Simulation summary

Within PBEsol ΔSCF on r2SCAN+rVV10 geometries, an F atom (in F3Si; bonded to Si, and to Ta of the surface; one of 2 alike) of reacted SiF4 (split into F3Si (on Ta) and F (on Ta)) on clean Ta(110) surface (adsorbed at a surface density of 0.81 × 10¹⁴ per cm²) (remark: not checked against measurements; other products may be lower) is found to have a F 1s binding energy shift relative to F bonded to Si in gas-phase SiF<sub>4</sub> (work function of the adsorbate-free surface added) of -3.78 eV.

The As<sub>Si</sub>-F<sub>C</sub> associate in 4H-SiC (4H polytype, charge 0, on the Si site with 4 C at 1.89 to 1.90 Å and the C site with 4 Si at 1.89 Å, atom: F with 2 Si at 1.63 to 1.91 Å, part of the defect) was studied in HSE06 ΔSCF on r2SCAN geometries (remark: such values missed their lab check, which had only other elements), where its F 1s core-level binding energy shift relative to substitutional F on the C site in charge state +1 equals -1.16 eV.

An F atom (no bond to the surface; accepting 2 H bonds from N) of reacted ClF3 (split into ClF2 (with no bond to the surface) and F (on H)) on (3NH<sub>2</sub> + NH<sub>3</sub>)/AlN(0001) with one adsorbate on each top-layer Al (adsorbed at a surface density of 1.00 × 10¹⁴ per cm²) was studied in PBEsol ΔSCF on r2SCAN+rVV10 geometries (remark: not checked against measurements; the slab has an unscreened polarization field; other products may be lower), where its E<sub>B</sub>(F 1s) minus mean E<sub>B</sub> of the 3 F bonded to Cl in gaseous ClF<sub>3</sub> equals -6.13 eV.

Within HSE06 ΔSCF on r2SCAN+rVV10 geometries, an F atom (bonded to 5 Mg of the surface) of the adsorbed product of the step WF6 → WF5* + F* on bare MgO(100) (coverage 0.71 per nm²) (remark: not checked against measurements; the product may have lower forms) is found to have a F 1s core-electron binding energy shift (ΔCEBE) relative to F bound to W in an isolated WF<sub>6</sub> molecule of -3.36 eV.

An F atom (in F5W; bonded to W; F-W 1.89 Å) of the adsorbed product of the step WF6 → WF5* + F* on clean Rh(111) surface (adsorbed at a surface density of 1.01 × 10¹⁴ per cm²) was studied in PBEsol ΔSCF on r2SCAN+rVV10 geometries (remark: not checked against measurements; the product may have lower forms; a charge-transfer final state, so the main line may lie higher), where its F 1s binding energy shift relative to F bonded to W in gas-phase WF<sub>6</sub> (work function of the adsorbate-free surface added) equals -4.68 eV.

Within PBEsol ΔSCF on r2SCAN+rVV10 geometries, an F atom (bonded to C; F-C 1.36 Å; one of 3 alike) of intact adsorbed hexafluoroacetylacetone (enol) on clean monoclinic HfO<sub>2</sub>(001) surface (adsorbed at a surface density of 0.95 × 10¹⁴ per cm²) (remark: not checked against measurements; the surface is metastable, as it has a lower form; at best metastable, as a reacted form is lower; a bond of the surface opens) is found to have a core-level F 1s binding-energy shift (relative to F bonded to C in gaseous Hhfac, F-C 1.35 Å) of -1.09 eV.

An F atom (bonded to 3 Co of the surface; one of 3 alike) of reacted ClF3 (split into Cl (on Co) and 3 × F (on Co)) on bare Co(0001) (coverage 1.19 per nm²) was studied in r2SCAN ΔSCF on r2SCAN+rVV10 geometries (remark: not checked against measurements; other products may be lower), where its ΔE<sub>B</sub>(F 1s) + Φ(adsorbate-free surface), relative to the average over 3 F bonded to Cl in gaseous ClF<sub>3</sub> equals -4.43 eV, its initial-state part of the F 1s shift (relative to F bonded to Cl in gaseous ClF3, a mean over 3 such atoms, after adding the adsorbate-free surface's work function) equals -1.27 eV and its final-state (screening) part of the F 1s shift (relative to F bonded to Cl in gaseous ClF3, a mean over 3 such atoms, after adding the adsorbate-free surface's work function) equals -3.16 eV.

Within HSE06 ΔSCF on r2SCAN+rVV10 geometries, an F atom (in CF; bonded to C) of reacted CF2 (split into CF (on O and Zr) and F (on Zr)) on clean monoclinic ZrO<sub>2</sub>(-111) surface (adsorbed at a surface density of 0.75 × 10¹⁴ per cm²) (remark: not checked against measurements; other products may be lower) is found to have a F 1s core-electron binding energy shift (ΔCEBE) relative to F bound to C in an isolated CF<sub>2</sub> molecule of -3.44 eV.